[PET-MAD-S 1.6+D3(BJ) (machine-learned potential)] MgLaCuP2 [P3m1], -1.6% biaxial strain in the (11-20) plane: E_strained − E_unstrained = 5.021 meV atom⁻¹, average in-plane stress (σxx + σyy)/2 (tensile > 0) = -2.579 GPa
[LAK] MnFeInGa [#47]: density of electronic states g(E) within roughly 0.2 eV on either side of the Fermi level = 0.373 states/eV per atom, mean magnitude of the group velocity on the Fermi surface = 6.325 10⁵ m/s, spin polarization near the Fermi level = -21.50 %, maximum spin magnetic moment on a single atom = 3.668 Bohr magnetons